Crystal, Space group, Case, Method, Result
hexagonal BaAgSb(10-12)/cubic CdTe(110), -, -, r2SCAN+rVV10, work of interfacial separation 0.912 J/m2; minimum atom–atom distance between film and substrate 2.77 angstrom; interface dipole potential step ΔV -1.12 eV
TcCoGa, I4mm, (102) surface, r2SCAN, surface energy γ 2.0 J/m2
rhombohedral NdAlO3(10-11)/hexagonal BeO(10-10), -, -, r2SCAN+rVV10, work of interfacial separation 1.23 J/m2; minimum atom–atom distance between film and substrate 1.66 angstrom; interface dipole potential step ΔV -2.38 eV
P-4m2 AlGaAs2(001) [zincblende (100)] on I-42m Ag2ZnSnS4(001), -, -, r2SCAN+rVV10 with HSE06 band edges, valence band lineup (AlGaAs2 measured from Ag2ZnSnS4) 1.08 eV; conduction band lineup (AlGaAs2 measured from Ag2ZnSnS4) 1.51 eV
orthorhombic Ag3AsS4(110)/hexagonal ZnO(10-10), -, -, r2SCAN+rVV10, work of interfacial separation 0.705 J/m2; minimum atom–atom distance between film and substrate 2.23 angstrom; interface dipole potential step ΔV 0.0235 eV
EuSi2 on Si(001), -, -, r2SCAN with HSE06 band edges, φBn 0.505 eV; φBp 0.614 eV
tetragonal MgGeAs2(110)/cubic Si(111) interface, -, -, r2SCAN+rVV10 with HSE06 band edges, valence band lineup (MgGeAs2 measured from Si) -0.335 eV; conduction band lineup (MgGeAs2 measured from Si) 0.0622 eV
"cubic TmAu(110)/cubic Au(100), lattice match 4", -, -, r2SCAN+rVV10, work of interfacial separation 3.04 J/m2; minimum atom–atom distance between film and substrate 2.78 angstrom; work function of TmAu minus that of Au -1.51 eV